crystal	case	method	remark	thermal conductivity (lattice part, 200 K) [W m⁻¹ K⁻¹]	thermal conductivity (lattice part, 400 K) [W m⁻¹ K⁻¹]	thermal conductivity (lattice part, 600 K) [W m⁻¹ K⁻¹]
alpha-Al2O3	Hf_Al, neutral, 1 unpaired electron, 1e20 defects/cm³, averaged over directions	r2SCAN + T-matrix and Boltzmann transport	this method missed its lab check; leaves out scattering by the defect's spin or reorientation; may not be converged in the phonon mesh	41.2	20.4	14.1